DFT results

Bi2GeSe4 (R3m) | vdW-DF-cx | energy of formation -0.3 eV/atom
perovskite YGaO3 (Pnma) | HSE | energy of formation -2.8 eV/atom